ordered Ga0.25Al0.75N in #8 by DFT (r2SCAN) (remark: signs depend on the cell's orientation) -> piezoelectric strain coefficient (d31) 2.4 pC/N, piezoelectric strain coefficient (d32) -1.0 pC/N, piezoelectric strain coefficient (d33) -1.2 pC/N, piezoelectric strain coefficient (d35) 0.9 pC/N
HfAgYS4 in #74, at 600 kelvin by DFT (r2SCAN) -> lattice thermal conductivity 1.0 W/(m K), isotopically pure lattice thermal conductivity 1.0 W/(m K), lattice thermal conductivity in 100 nm grains 0.84 W/(m K), lattice thermal diffusivity 0.60 mm²/s, isochoric heat capacity 1.73 MJ/(m³ K), heat capacity weighted anharmonic linewidth percent of frequency 6.5